Simulation summary

An O atom (bonded to 2 In and 2 Ga; to 2 In and 1 Ga without the defect; 3.55 Å from the defect) at interstitial H (charge +1; as a hydroxyl; nearest metals Ga at 2.5 Å, In at 2.7 Å, In at 2.8 Å, Ga at 3.1 Å and In at 3.1 Å) in amorphous InGaZnO4 was studied in r²SCAN (remark: such values missed their lab check; a learned potential made the glass), where its quadrupole coupling C_Q of ¹⁷O equals 3.86 MHz and its field-gradient asymmetry η equals 0.28.
Y in place of Zr paired with a vacancy of O at the 180° domain wall on (010) in polar orthorhombic (Pca21) ZrO2 (with the tetragonal pattern reversed and the polar layers in register, which is locally Pbca, charge +1, defect at (0, 0, 0) and (-0.25, -0.25, -0.25) of the non-polar parent's cell, 3-fold O site, one defect per 54 Å² of wall, wall moving with oxygen crossing the cation plane) was studied in HSE06 on r2SCAN+rVV10 geometries (remark: not checked against measurements; a lower path may be missing; a well on the path isn't counted; uncorrected for its images' field, which can attract the wall), where its highest overall climb for the wall to pass the defect (easier direction) equals 0.892 eV and its highest overall climb for the wall to pass the defect (harder direction) equals 1.568 eV.
Within LAK on r2SCAN geometries, an O atom (neighbours Ga at 1.94 Å (which has 5 O), Zn at 2.05 Å (4 O), Zn at 2.15 Å (4 O), In at 2.34 Å (6 O); 2.47 Å from the defect) at interstitial H (charge 0; as H on metal; nearest metals Zn at 1.7 Å, Ga at 2.5 Å, Ga at 2.8 Å, Ga at 2.9 Å and In at 2.9 Å) in amorphous InGaZnO_x (In/Ga/Zn molar ratio 1/2/1) (remark: a learned potential made the glass; this form is never the stable one in HSE06) is found to have an isotropic ¹⁷O hyperfine coupling of -35.1 MHz, a principal ¹⁷O hyperfine value (smallest in size) of -15.9 MHz, a principal ¹⁷O hyperfine value (middle in size) of -16.1 MHz and a principal ¹⁷O hyperfine value (largest in size) of -73.2 MHz.
A C atom (in C3H9Si; bonded to 3 H and Si; one of 3 alike) of reacted SiMe3(NHSiMe3) (split into C3H9Si (on O) and C3H10NSi (on Zr)) on clean monoclinic ZrO2(-111) surface (adsorbate coverage of 0.75 per nm²) was studied in HSE06 ΔSCF on r2SCAN+rVV10 geometries (remark: not checked against measurements; other products may be lower), where its core-level C 1s binding-energy shift (relative to C bonded to 3 H and Si in gaseous SiMe3(NHSiMe3)) equals -0.24 eV.
Within GGA-PBEsol, tetragonal (P42/nmc) HfO2 with Y on 12.5% of the cation sites and compensating vacancies on 3.12% of the O sites, with the dopants clustered on neighbouring sites (variable-cell relaxation to zero stress, Hf28Y4O62 supercell) (remark: not checked against measurements; the tetragonal cell is distorted, and is tetragonal only on average) is found to have a shortest edge of the pseudocubic cell of 5.078 Å, a middle edge of the pseudocubic cell of 5.101 Å and a longest edge of the pseudocubic cell of 5.166 Å.
Within r²SCAN, the 9 non-hydroxyl O atoms (those within 4 Å of the defect) at interstitial H (charge -1; as a hydroxyl; nearest metals In at 2.5 Å, In at 2.6 Å, In at 2.8 Å, Zn at 2.8 Å and Ga at 3.0 Å) in amorphous InGaZnO_x (In/Ga/Zn molar ratio 1/1/2) (remark: not checked against measurements; a learned potential made the glass; metals trap two of the electrons, and in HSE06 such forms are almost never as stable as charge +1; includes a lasting rearrangement of the glass; without the cell's charged background, about 0.2 eV higher per unit of positive charge) is found to have a mean initial-state O 1s binding-energy shift (relative to the same atoms without the defect) of 0.13 eV.
the gas-phase reaction Hf(CH3O)3Cp + HOSiH2OSiH2OH → Hf(OSiH2OSiH2OH)(CH3O)2Cp + CH3OH (second reactant: a molecular model of a pair of neighbouring silanols; surface modeled: silica) was studied in ωB97M-V//ωB97X-D3(BJ) (remark: not checked against measurements; the new group bends back onto the metal, which a surface may not allow), where its reaction enthalpy at 298 K equals -47.6 kJ/mol, its Gibbs energy of reaction at 100 °C and 1 bar equals -22.5 kJ/mol, its Gibbs energy of reaction at 200 °C and 1 bar equals -16.7 kJ/mol, its Gibbs energy of reaction at 300 °C and 1 bar equals -11.1 kJ/mol and its Gibbs energy of reaction at 400 °C and 1 bar equals -5.6 kJ/mol.
Within dielectric-dependent r2SCAN hybrid on r2SCAN geometries, Sn_Ge at the 90° Shockley partial in germanium [Fd-3m] (Burgers vector 1/6⟨112⟩, line along ⟨110⟩, glide plane (111), core structure: glide set, with the single-period reconstruction, one defect per 16.1 Å of line) (remark: the same calculation in r2SCAN missed its lab check in Si; an electronic state is unsure) is found to have a binding energy to the dislocation (positive if they attract, charge 0) of 0.36 eV.
TiBr4 on the bare iridium (111) surface (molecular adsorbate, areal density 0.98 nm⁻²) was studied in r2SCAN+rVV10, where its shortest bond from adsorbate Ti to surface Ir equals 2.35 Å, its shortest bond from adsorbate Br to surface Ir equals 2.53 Å and its largest change in Br-Ti bond length on adsorption equals 0.276 Å.
Ga on Ru's site next to a vacancy of Ru in hcp Ru [P63/mmc] (in the lowest form on its migration path) was studied in r²SCAN (remark: a rival form or path lies close; the same calculation in PBEsol missed its lab check), where its lowest principal value of the elastic dipole (positive if it expands the crystal) equals -8.0 eV, its middle principal value of the elastic dipole (positive if it expands the crystal) equals -7.8 eV and its highest principal value of the elastic dipole (positive if it expands the crystal) equals -3.9 eV.
Ti(OiPr)4 adsorbed on bare α-Al2O3(0001) (molecular adsorbate, areal density 0.73 nm⁻²) was studied in r2SCAN+rVV10, where its deformation energy of the surface equals 1.63 eV, its deformation energy of the adsorbate equals 3.86 eV, its interaction energy of the deformed adsorbate and surface equals -10.79 eV and its nonlocal dispersion term of the adsorption energy equals -1.14 eV.
The etch step (*O)SiF3 + HF(g) + HF(g) → *OH + HF(g) + SiF4(g) (HF breaking the last Si-O back bond, with a second HF as the proton's relay; once the site has reacted with 1 HF) on amorphous SiO2 slab carrying 4.1 F atoms per nm² of surface (Si site, reactant r(Si-F) = 1.56, 1.57, 1.57 Å and r(Si-O) = 1.61 Å, rupture of the 1.61 Å bond, A_cell = 1.45 nm²) was studied in HSE06-D3(BJ)//r2SCAN+rVV10 with a ωB97M-V cluster correction (remark: not checked against measurements; one patch of a glass that a learned potential made; one site of one small amorphous model; the surface is metastable, as it has a lower form), where its co-adsorption energy of both molecules before reaction (negative if bound) equals -0.63 eV, its reaction energy (from the separated reactants to the separated products) equals -0.20 eV, its reaction energy (from the separated reactants to the adsorbed products, before desorption) equals -0.85 eV and its desorption energy of both gaseous products equals 0.65 eV.
Within DD-RSH-CAM, Pt incorporated on the In sublattice in indium(III) phosphide is found to have a distance from the Pt atom to its nearest neighbour, P (charge +1) of 2.31 Å, a displacement of the Pt atom from the lattice site (charge +1) of 0.18 Å, a distance from the Pt atom to its nearest neighbour, P (charge 0) of 2.34 Å, a displacement of the Pt atom from the lattice site (charge 0) of 0.11 Å, a distance from the Pt atom to its nearest neighbour, P (charge -1) of 2.31 Å and a displacement of the Pt atom from the lattice site (charge -1) of 0.02 Å.
Within r2SCAN+rVV10//rev-vdW-DF2, AlH2Cl* ⟶ AlHCl* + H* at the Al-terminated (110) facet of γ-phase TiAl (remark: this method puts whole depositions too far uphill; a bond is so stretched that an adsorbate may be little more than its pieces; the slab's lower magnetic state isn't used) is found to have a reaction energy (each species adsorbed separately) of -0.32 eV.
adsorbed AlCl3 on β-Si3N4(0001) with surface densities of 6.0 nm⁻² NH2 and 6.0 nm⁻² NH (molecular adsorbate, areal density 0.67 nm⁻²) was studied in HSE06-D3//r2SCAN+rVV10 (remark: not checked against measurements), where its adsorption energy (against half a free Al2Cl6 molecule) equals -1.84 eV.
initially bare CoSi2(111), ending in a Si-Co-Si trilayer, after adsorbing 12.8 F per nm² (lateral cell area of 1.10 nm²) was studied in r2SCAN+rVV10 (remark: a rebuilt layer, which a real surface needn't reach), where its work function equals 6.79 eV and its change in work function from the unmodified surface equals 1.46 eV.
the gas-phase reaction GeMe3(NHtBu) → GeMe3(NH2) + Me2C=CH2 was studied in r2SCAN-D4//PBE0-D3(BJ) (remark: not checked against measurements), where its reaction enthalpy at 298 K equals 58.9 kJ/mol.
a free-standing TiO2(110) thin film (rutile, P42/mnm, 4 cation layers) (2 by 1 cell, each surface having taken up 1 NH3 for every 38 Å²) was studied in LDA on r2SCAN+rVV10 geometries (remark: not checked against measurements), where its surface energy (mean of both faces, relative to the crystal and free NH3 at 0 K) equals 0.2 J/m2 and its energy change from the bare film (per NH3 taken up, negative if favorable) equals -1.367 eV.
Within a collision-limit estimate on PBE0-D3(BJ), the gas-phase reaction Hf(NMe2)3(dmp) → Hf(NMe2)3 + dmp (dmp: 3-dimethylaminopropyl) (remark: not checked against measurements) is found to have a log10 of an upper bound on the high-pressure rate constant in s⁻¹ (200 °C) of -16.3, a log10 of an upper bound on the high-pressure rate constant in s⁻¹ (300 °C) of -9.6 and a log10 of an upper bound on the high-pressure rate constant in s⁻¹ (400 °C) of -5.0.
a pair of neutral Tc and Ba atoms in vacuum (lowest-energy electronic solution found, vs. two non-interacting atoms) was studied in scalar-relativistic r2SCAN (remark: not checked against measurements; r2SCAN's free Tc atom has a configuration that isn't the lowest in CCSD(T)), where its interaction energy (1.8 Å apart) equals 3.932 eV, its interaction energy (2 Å apart) equals -0.166 eV and its interaction energy (2.2 Å apart) equals -1.555 eV.
Within HSE, O vacancy decorated with 2 F atoms near the amorphous HfO2/amorphous InGa3Zn2O8 interface (in the amorphous InGa3Zn2O8, 2.5 Å away from interface 1) (remark: one site in one model; includes a wider rearrangement of the stack; a lower structure may be missing; not checked against measurements) is found to have a passivation reaction energy (negative if exothermic) exchanging atoms with F2 molecules (Fermi level at mid-gap of amorphous InGa3Zn2O8) of -4.29 eV and a passivation reaction energy (negative if exothermic) from 2 HF, releasing H2 (Fermi level at mid-gap of amorphous InGa3Zn2O8) of 1.52 eV.
Within ωB97M-V//ωB97X-D3(BJ), the gas-phase dissociative electron attachment e⁻ + HfMe(NMe2)2 → HfMe(NMe2)⁻ + NMe2 (remark: not checked against measurements) is found to have a thermochemical threshold energy at 0 K of 3.68 eV.
Within TASK, an N dangling bond (backed by two Si) near the interface of Si3N4 on Si(111) (in the amorphous Si3N4, 0.8 Å away from interface 1) (remark: one site in one model; a nearby site is lower; a lower state of another sort isn't counted; the same calculation in HSE06 missed its lab check) is found to have an effective correlation energy U (charge 0) of 1.87 eV.
Within r²SCAN, an O atom (neighbours Ga at 1.88 Å (which has 4 O), Ga at 1.92 Å (4 O), Ga at 1.96 Å (4 O); 1.71 Å from the defect) at an O vacancy (charge +1; the missing O was bonded to 3 Ga; nearest metals Ga at 1.8 Å, Ga at 1.8 Å, Ga at 2.1 Å, Ga at 3.6 Å and Ga at 3.7 Å) in amorphous oxide of In and Ga in the atomic ratio 1:5 (remark: not checked against measurements; a learned potential made the glass; this form is never the stable one in HSE06) is found to have an isotropic ¹⁷O hyperfine coupling of -94.0 MHz, a principal ¹⁷O hyperfine value (smallest in size) of -85.0 MHz, a principal ¹⁷O hyperfine value (middle in size) of -86.0 MHz and a principal ¹⁷O hyperfine value (largest in size) of -111 MHz.